Calculations on ScVSi2S2 (P4mm) with r2SCAN yield a mean density of states in a window of roughly ±0.4 eV centred on EF of 0.405 states/eV per atom. With PBE, we obtain for Hf2Ta3C5(010) (Immm) (slab thickness = 4.5 Å) (remark: doubtful: it includes the strain energy of another functional's geometry) a surface formation energy of 1.86 J/m^2. Calculations on HT-clinoenstatite MgSiO3(001) (slab thickness = 9.8 Å) with PBE+D3 yield an E_vac − E_VBM of 6.30 eV. With r2SCAN, we obtain for the neutral V_Hf defect (site 1 of 2) in Hf6C5 (C2/m) (carbon-rich, 33 atoms/cell) an E_f of 5.30 eV. Calculations on hexagonal La2O3(11-20) (P-3m1) (slab thickness = 7.8 Å) with vdW-DF2 yield a surface formation energy of 1.20 J/m^2. With PET-MAD-S 1.6 (machine-learned potential), we obtain for HfZr2TiO8 (Pmm2) (remark: doubtful: the cell and its end members may not have kept one structure) a ΔE_mix vs. P-4m2 HfZr3O8 and P-4m2 HfTi3O8 of 27.39 meV/atom. Calculations on Fe3NiO4 (Pm-3m) with PET-OMat-S (machine-learned potential) yield a shear modulus (VRH average) of 39.58 GPa, an isotropic Young's modulus in the Voigt–Reuss–Hill (VRH) scheme of 109.0 GPa, a highest Γ-point phonon frequency of the simulation cell of 430.5 cm-1, a ΔE_mix vs. Fm-3m FeO and Fm-3m NiO of 19.30 meV/atom, a Poisson's ratio from the Hill-averaged bulk and shear moduli of 0.377 and a polycrystalline longitudinal elastic wave velocity vl of 5.869 km s⁻¹. Calculations on TiSiO4 (P321) with PBE yield a V/N of 19.1 Å³/atom. Calculations on the neutral V_B defect in CaB3C3 (R3m) (28-atom simulation cell) with r2SCAN yield a mean density of states in a window of roughly ±0.4 eV centred on EF of 0.177 states/eV per atom. With PBEsol, we obtain for HfGeSi4N8 (Pm) an average electron effective mass of 0.57 mₑ. Calculations on Al6P3As2Sb(100) (C2) (slab thickness = 18.0 Å) with HSE03 yield a calculated bandgap of 1.25 eV. With optB88-vdW, we obtain for Ag3CuAu2In2 (Pmm2) a V/N of 18.6 Å³/atom. Calculations on a 2D sheet of romarchite (SnO) (3 monolayers) with LDA yield an electron affinity (EA) of 4.03 eV. When SnO (P4/nmm) is measured, the electron affinity is 3.8 eV (printed film about 4 nm thick, UPS). With PBE+D3, we obtain for HgCd2S2Se(11-20) (P3m1) (slab thickness = 6.3 Å) (remark: doubtful: it includes the strain energy of another functional's geometry) a surface formation energy of 0.49 J/m^2. Calculations on a sheet of ScTeI with PBEsol (remark: doubtful) yield an electron affinity (EA) of 4.53 eV. With PBE, we obtain for SnGeSi4O12 (C2) a density ρ of 3.214 g/cm³, a ⟨dNN⟩ of 1.666 Å, a unit cell dimension a of 14.42 Å, a b of 4.979 Å, a lattice parameter c of 9.108 Å and a ∠(a, c) of the conventional cell of 128.5 deg. With SevenNet-0 (machine-learned potential), we obtain for the As_Si defect (4-fold site) in ZrCuSi2 (P4/nmm) (1/16 substitution) an energy of substitution of -0.21 eV. Calculations on the neutral Ge_i defect in Sn2GeSiO8 (C2) (24-atom simulation cell) with PBEsol yield a maximum host-atom displacement of 0.786 Å. With PBE0, we obtain for YAl3O6 (R3) a calculated bandgap of 7.79 eV. Calculations on the neutral V_Ru defect in ThRu3B2 (P6/mmm) (36-atom simulation cell, with respect to the elemental phases) with r2SCAN+D3(BJ)-ATM (remark: doubtful: it includes the strain energy of another functional's geometry) yield an E_f of 2.51 eV. With MACE-MPA-0+D3(BJ) (machine-learned potential), we obtain for the neutral V_S defect (site 3 of 5) in Mg3Cd3S5Se (P3m1) (36-atom simulation cell, with respect to the elemental phases) an E_f of 3.30 eV. With PBEsol, we obtain for the N_O defect in Ca3SiO (Imma) (12.5% N doping) a calculated electronic gap between occupied and empty levels of 0.000 eV. With PW91, we obtain for the (010) surface of TiIrO4 (Cmmm) (6.5 Å film) a mean density of states in a window of roughly ±0.2 eV centred on EF of 0.646 states/eV per atom. Calculations on RuVO4(010) (P2_1/c) (slab thickness = 7.2 Å) with PBEsol yield a mean density of states in a window of roughly ±0.2 eV centred on EF of 0.704 states/eV per atom. Calculations on the neutral Ga_i defect in In2GaN3 (P3m1) (36-atom simulation cell) with HSE06 yield a calculated electronic gap between occupied and empty levels of 0.000 eV. With MACE-MPA-0+D3(BJ) (machine-learned potential), we obtain for a 2D sheet of MnBi2Se2Te2 (R3m) (1L) a formation energy per atom of -0.28 eV per atom. With PBE, we obtain for Br substituting for S (next to 3 Cr and 1 Cu) in CuAlCr4S8 (I-4m2) (1 in 16) (remark: doubtful: the moment doesn't fit the electron count, so bands are partly filled on this k-mesh) a calculated electronic gap between occupied and empty levels of 0.000 eV. Calculations on the (11-20) surface of MoIr (P-6m2) (6.9 Å film) with PBEsol yield a ⟨dNN⟩ of 2.607 Å, an extent of the slab's atomic coordinates along the surface normal of 5.354 Å and a shortest interatomic distance of 2.580 Å. With PBEsol, we obtain for the (010) surface of Fe3Ni (Cmmm) (7.8 Å film) a surface formation energy of 2.60 J/m^2. Calculations on a 2D sheet of Cd2AsBr (R3m) (1L) with HSE06 yield a calculated direct gap Eg,dir of 0.637 eV. Calculations on Hf4NbC3N2(010) (Imm2) (slab thickness = 9.0 Å) with PBEsol yield an E_vac − EF of 3.10 eV. Calculations on the neutral V_N defect (next to 1 Al, 1 Ga and 2 Sc) in ScGaAl2N4 (Pm) (biaxial ε∥ = +3% in (010) ∥ {11-20}_hex of the parent lattice, cell size 32 atoms) with PBEsol yield an average outward breathing displacement of the defect's nearest neighbours of -0.064 Å and a maximum host-atom displacement of 0.165 Å.